When neutral V_{In} in Hf₄InGa in No. 124 (24-atom cell, from the pure elements) is calculated with r²SCAN+SOC (remark: doubtful: it includes the strain energy of another functional's geometry), the formation energy is 1.47 eV.
We ran r²SCAN+SOC on a La₃RhPt₂In₃(10-10) slab in No. 189 (19.9 Å film) and found that its density of states within about 0.2 eV of the Fermi level is 0.679 states/eV per atom.
When VWB4 in Pmmm is calculated with MACE-MPA-0 (machine-learned potential), the volume is 8.3 Å³/atom.
We ran MVS on neutral V_{Al} (4-fold site) in NbCo₂Al₃ in No. 123 (24-atom cell) and found that its density of states within about 0.4 eV of the Fermi level is 0.503 states/eV per atom.